{"formula": "Ca3IrIn3Ge2", "sg": "P-62m", "xc": "DFT (PBEsol)", "remark": "without LO-TO splitting", "top optical phonon [cm-1]": 202}